DFT results

Fr$_2$CdH$_4$ (I4/mmm) | SOGGA (remark: doubtful) | hole mass (harmonic mean over directions): 0.866 m_e